| crystal | case | theory | remark | result |
|---|---|---|---|---|
| clean Mo(110) surface | band of the bend of CH bonded to two C and two Mo (mixed with the bend of CH bonded to two C and Mo; skeletal bend at CH bonded to two C and two Mo; the highest in wavenumber of 3 such; one mode per cell) at the reacting site after the step aniline → NHPh* + H* (aniline dissociates at a bond to H), cell area 1.1 nm² | DFT (PBEsol) | such values missed their lab check in r2SCAN+rVV10; the product may have lower forms | harmonic wavenumber 973 cm-1 |
| bare Ru(0001) | band of the W-Cl stretch of Cl bonded to W (one mode per cell) at the reacting site after the step WCl4* → WCl3* + Cl* (earlier: WCl5 dissociates at its bond to Cl), 1.0 nm² cell | r2SCAN+rVV10 | such values missed their lab check in r2SCAN+rVV10; the product may have lower forms | harmonic wavenumber 353 cm-1 |
| aminated monoclinic HfO2(001) with 3.8 bridging NH2 and 3.8 bridging OH per nm² | gain peak (mostly the O-H stretch of hydrogen-bonded OH bonded to two Hf and Mo) in the infrared difference spectrum (after less before, reacting groups only, field normal to the surface, 20 cm-1 line width) of the step N-H* + MoO2Cl2 → N-MoO2Cl* + HCl, cell area 1.1 nm² | r2SCAN+rVV10 | such values missed their lab check in r2SCAN+rVV10; the product may have lower forms | harmonic wavenumber 3613 cm-1 |
| a-InGaZnO4, bare surface | band of the antisymmetric C-H stretch of CH3 bonded to Al (2 modes per cell) at the reacting site after the step AlMe2* → AlMe* + Me* (earlier: AlMe3 monomer dissociates at its bond to Me), cell area 1.2 nm² | DFT (PBEsol) | such values missed their lab check in r2SCAN+rVV10; one small patch, and a learned potential made the glass; the product may have lower forms | harmonic wavenumber (intensity-weighted mean) 3041 cm-1 |
| (101) surface of α-cristobalite SiO2 with 4.9 Q³ silanols/nm² | band of the O-H stretch of hydrogen-bonded OH bonded to Hf and Si (one mode per cell) at the reacting site before the step O-HfBr3* + NH3 → O-HfBr2(NH2)* + HBr (earlier: HfBr4 binds at O-H and loses Br as HBr), cell area 1.6 nm² | HSE06-D3(BJ) | such values missed their lab check in r2SCAN+rVV10 | harmonic wavenumber 3635 cm-1 |
| zinc oxide | nitrogen incorporated on the oxygen sublattice adjacent to sulfur incorporated on the oxygen sublattice, charge +2, C1 symmetry, local vibrational mode: the highest of 4, shared by the defect's S and N | PBEsol at r2SCAN's lattice | its lab check passed, but had no case like this | harmonic wavenumber 711 cm-1 |
| H:Si0.5Ge0.5(100)-2×1 with both atoms of every dimer singly H-terminated | band of the antisymmetric Hf-N stretch of N bonded to two C and Hf (mixed with the rock of CH3 bonded to C; one mode per cell) at the reacting site after the step Si-H* + Hf(NEtMe)4 → Si-Hf(NEtMe)3* + HNEtMe, cell area 1.2 nm² | r2SCAN+rVV10 | one random arrangement of the alloy; the product may have lower forms | harmonic wavenumber 578 cm-1; harmonic wavenumber with D in place of H 503 cm-1 |
| alpha-alumina | nitrogen incorporated on the oxygen sublattice adjacent to a missing oxygen atom, charge +3, C2 symmetry, local vibrational mode: the only one | HSE06 at r2SCAN's lattice | its lab check passed, but had no case like this | harmonic wavenumber 1039 cm-1 |
| indium phosphide | phosphorus-on-indium antisite adjacent to tin incorporated on the indium sublattice, charge +1, Cs symmetry, local vibrational mode: the highest of 11 | DFT (r2SCAN) | - | harmonic wavenumber 399 cm-1; harmonic wavenumber (64-site cell, one k-point) 402 cm-1 |
| Si(100)-(2×1), with one H on each dimer atom | band of the skeletal bend at N bonded to two C and Hf (mixed with the symmetric N-C stretch of CH2 bonded to C and N; rock of CH3 bonded to C; the highest in wavenumber of 3 such; one mode per cell) at the reacting site after the step Si-H* + Hf(NEt2)4 → Si-Hf(NEt2)3* + HNEt2, 1.2 nm² cell | rev-vdW-DF2 | the product may have lower forms | harmonic wavenumber 553 cm-1 |
| clean Ir(111) surface | band of the umbrella of CH3 bonded to Si (2 modes per cell) at the reacting site after the step SiMe3* → SiMe2* + Me* (earlier: SiMe3(NMe2) dissociates at its bond to NMe2), cell area 1.0 nm² | rev-vdW-DF2 | such values missed their lab check in r2SCAN+rVV10; the product may have lower forms | harmonic wavenumber (intensity-weighted mean) 1213 cm-1 |
| 4H-SiC(0001), with one OH on each top Si atom | band of the Si-O stretch of OH bonded to Si (the higher in wavenumber of 2 such; one mode per cell) at the reacting site before the step O-H* + HfCl4 → O-HfCl3* + HCl, 1.0 nm² cell | DFT (PBEsol) | an idealized termination | harmonic wavenumber 912 cm-1 |